DFT results

AlH3(NEtMe2) adsorbed on bare Cu(111) (1.14 intact molecules per nm²) was studied in rev-vdW-DF2 (remark: at best metastable, as a reacted form is lower in r2SCAN+rVV10), where its minimum Al-Cu distance between adsorbate Al and surface Cu equals 2.51 angstrom.